Computed values

compound & space group & system & method & result & observed \\
\hline
LuLaN2 & R-3m & - & r²SCAN & density 8.975 g/cm³; mean distance to the nearest neighbour 2.474 Å; lattice constant a 3.535 Å; lattice constant c 17.53 Å; mean distance from the N site to its 3 nearest neighbours 2.436 Å & - \\
Cd4MgS3Te2 & R3m & - & r²SCAN & density 4.807 g/cm³; mean distance to the nearest neighbour 2.596 Å; lattice constant a 4.314 Å; lattice constant c 53.07 Å; mean distance from the Mg site to its 4 nearest neighbours 2.537 Å & - \\
BaCuAgSnGe & No. 44 & - & PBEsol & density 7.318 g/cm³; mean distance to the nearest neighbour 2.778 Å; lattice constant a 4.574 Å; lattice constant b 4.583 Å; lattice constant c 10.83 Å; mean distance from the Cu site to its 4 nearest neighbours 2.645 Å & - \\
AuCu3N & Pm-3m & - & r²SCAN & density 11.13 g/cm³; mean distance to the nearest neighbour 2.119 Å; lattice constant a 3.913 Å; mean distance from the Cu site to its 2 nearest neighbours 1.957 Å & - \\
MoSSe & No. 11 & - & r2SCAN+rVV10 & density 5.811 g/cm³; mean distance to the nearest neighbour 2.449 Å; lattice constant a 5.904 Å; lattice constant b 3.229 Å; lattice constant c 6.205 Å; β of the conventional cell 90.45 ° & - \\
intermetallic MoAu$_2$Cu & No. 123 & - & r²SCAN & density 14.97 g/cm³; mean distance to the nearest neighbour 2.733 Å; lattice constant a 2.791 Å; lattice constant c 7.878 Å; mean distance from the Mo site to its 12 nearest neighbours 2.841 Å & - \\
SrAg & R-3m & - & r²SCAN & density 4.422 g/cm³; mean distance to the nearest neighbour 3.040 Å; lattice constant a 4.706 Å; lattice constant c 22.96 Å; mean distance from the Ag site to its 3 nearest neighbours 2.718 Å & SrAg (orthorhombic, Pnma): density = 5.13 g/cm³ (X-ray diffraction) \\
TiPtGe (titanium platinum germanide) & No. 187 & - & r²SCAN & density 11.38 g/cm³; mean distance to the nearest neighbour 2.613 Å; lattice constant a 4.304 Å; lattice constant c 2.871 Å; mean distance from the Pt site to its 3 nearest neighbours 2.485 Å & - \\
GaHBr & No. 12 & - & PBEsol & density 3.233 g/cm³; mean distance to the nearest neighbour 2.109 Å; lattice constant a 17.26 Å; lattice constant b 4.276 Å; lattice constant c 4.329 Å; β of the conventional cell 104.5 ° & - \\
V$_6$GaSb (vanadium gallium antimonide) & No. 200 & - & r²SCAN & density 7.278 g/cm³; mean distance to the nearest neighbour 2.445 Å; lattice constant a 4.841 Å; mean distance from the Ga site to its 12 nearest neighbours 2.692 Å & - \\
BaLaCu2Zn2 & P-3m1 & - & r²SCAN & density 6.177 g/cm³; mean distance to the nearest neighbour 2.828 Å; lattice constant a 4.486 Å; lattice constant c 8.239 Å; mean distance from the Cu site to its 3 nearest neighbours 2.590 Å & - \\
intermetallic NbRhAl$_2$ & No. 123 & - & r²SCAN & density 6.962 g/cm³; mean distance to the nearest neighbour 2.631 Å; lattice constant a 2.939 Å; lattice constant c 6.895 Å; mean distance from the Rh site to its 8 nearest neighbours 2.557 Å & - \\
Li2Be2PSb & P4mm & - & r²SCAN & density 3.294 g/cm³; mean distance to the nearest neighbour 2.451 Å; lattice constant a 3.827 Å; lattice constant c 6.356 Å; mean distance from the Sb site to its 4 nearest neighbours 2.486 Å & - \\
intermetallic MoPt$_3$ & No. 139 & - & r²SCAN & density 18.65 g/cm³; mean distance to the nearest neighbour 2.743 Å; lattice constant a 3.879 Å; lattice constant c 8.062 Å; mean distance from the Mo site to its 12 nearest neighbours 2.779 Å & - \\
AlGaN2 & P4/mmm & - & r²SCAN & density 5.850 g/cm³; mean distance to the nearest neighbour 2.068 Å; mean distance from Al to its 6 nearest neighbours 2.068 Å; mean distance from Ga to its 6 nearest neighbours 2.068 Å & - \\
Rb2Na2TiTe4 & C222 & - & r²SCAN & density 3.446 g/cm³; mean distance to the nearest neighbour 2.987 Å; lattice constant a 7.124 Å; lattice constant b 14.78 Å; lattice constant c 7.096 Å; mean distance from Rb to its 14 nearest neighbours 4.275 Å & - \\
NiCu2 & Cmcm & - & r²SCAN & density 9.300 g/cm³; mean distance to the nearest neighbour 2.470 Å; lattice constant a 7.481 Å; lattice constant b 4.325 Å; lattice constant c 4.101 Å; mean distance from the Ni site to its 12 nearest neighbours 2.497 Å & - \\
TaNb$_3$C$_2$Sb$_2$ & No. 156 & - & r²SCAN & density 9.480 g/cm³; mean distance to the nearest neighbour 2.395 Å; lattice constant a 3.383 Å; lattice constant c 12.85 Å; mean distance from the Sb site to its 6 nearest neighbours 2.890 Å & - \\
HfSnSe$_2$Te$_2$ & No. 164 & - & r2SCAN+rVV10 & density 6.742 g/cm³; mean distance to the nearest neighbour 2.804 Å; lattice constant a 3.915 Å; lattice constant c 13.18 Å; mean distance from the Sn site to its 6 nearest neighbours 2.901 Å & - \\
Tl$_3$InP$_2$As$_2$ & No. 5 & - & r²SCAN & density 6.819 g/cm³; mean distance to the nearest neighbour 2.609 Å; lattice constant a 13.67 Å; lattice constant b 6.119 Å; lattice constant c 6.118 Å; β of the conventional cell 116.5 ° & - \\
intermetallic CuIn$_4$ & No. 221 & - & r²SCAN & density 6.654 g/cm³; mean distance to the nearest neighbour 2.746 Å; lattice constant a 5.072 Å; mean distance from the Cu site to its 6 nearest neighbours 2.536 Å & - \\
Cd$_4$SeO$_3$ & No. 8 & - & r²SCAN & density 6.826 g/cm³; mean distance to the nearest neighbour 2.257 Å; lattice constant a 12.30 Å; lattice constant b 3.928 Å; lattice constant c 6.208 Å; β of the conventional cell 110.7 ° & - \\
Ba2TlTaO6 & Fm-3m & +0.8% uniaxial strain along [001] & HSE06 & density 8.422 g/cm³; mean distance to the nearest neighbour 2.201 Å; shortest distance from O to its first shell of neighbours 1.978 Å; longest distance from O to its first shell of neighbours 2.252 Å; mean transverse strain -0.241 % & - \\
In$_3$GaAsP$_3$ & No. 160 & - & r²SCAN & density 4.827 g/cm³; mean distance to the nearest neighbour 2.495 Å; lattice constant a 4.132 Å; lattice constant c 40.63 Å; mean distance from the P site to its 4 nearest neighbours 2.515 Å & - \\
ordered Cd$_{0.5}$Hg$_{0.5}$S & No. 122 & - & r²SCAN & density 6.091 g/cm³; mean distance to the nearest neighbour 2.550 Å; lattice constant a 5.897 Å; lattice constant c 11.82 Å; mean distance from the S site to its 4 nearest neighbours 2.556 Å & - \\
La$_4$Pt$_2$SiGe$_5$ & No. 42 & - & r²SCAN & density 8.017 g/cm³; mean distance to the nearest neighbour 2.699 Å; lattice constant a 8.634 Å; lattice constant b 8.771 Å; lattice constant c 14.63 Å; mean distance from Ge to its 3 nearest neighbours 2.507 Å & - \\
LaGa3Al4 & P4/mmm & - & r²SCAN & density 4.767 g/cm³; mean distance to the nearest neighbour 2.671 Å; lattice constant a 4.554 Å; lattice constant c 7.660 Å; mean distance from the La site to its 16 nearest neighbours 3.415 Å & - \\
ScSbGa$_2$O$_6$ & No. 27 & - & HSE06 & density 5.247 g/cm³; mean distance to the nearest neighbour 1.886 Å; lattice constant a 4.880 Å; lattice constant b 5.227 Å; lattice constant c 9.979 Å; mean distance from Sc to its 6 nearest neighbours 2.172 Å & - \\
Nb3Mo2 & I4/mmm & - & r²SCAN & density 9.233 g/cm³; mean distance to the nearest neighbour 2.772 Å; lattice constant a 3.232 Å; lattice constant c 16.20 Å; mean distance from the Nb site to its 14 nearest neighbours 2.992 Å & - \\
LuCuSe2 & Pnma & - & r²SCAN & density 7.348 g/cm³; mean distance to the nearest neighbour 2.499 Å; lattice constant a 13.70 Å; lattice constant b 4.036 Å; lattice constant c 6.482 Å; mean distance from the Lu site to its 9 nearest neighbours 3.001 Å & LuCuSe2 (trigonal, P-3): density = 7.35 g/cm³ (X-ray) \\
intermetallic Hf$_2$TiRu$_3$Al$_6$ & No. 44 & - & PBEsol & density 7.998 g/cm³; mean distance to the nearest neighbour 2.640 Å; lattice constant a 4.380 Å; lattice constant b 13.14 Å; lattice constant c 6.278 Å; mean distance from Ti to its 8 nearest neighbours 2.614 Å & - \\
Mg$_5$ZnTe$_2$SSe$_3$ & No. 1 & - & r²SCAN & density 3.617 g/cm³; mean distance to the nearest neighbour 2.519 Å; lattice constant a 7.356 Å; lattice constant b 7.405 Å; lattice constant c 8.087 Å; mean distance from S to its 4 nearest neighbours 2.452 Å & - \\